Computed values

| crystal | space group | method | result |
|---|---|---|---|
| Ni3Li3OF7 | R3m, rhombohedral | PBE+U | cell length a 6.007 Å; lattice parameter c 14.54 Å |
| PbCa3F8 | Cmmm, orthorhombic | GGA-PBEsol | volume 14.3 Å³ per atom |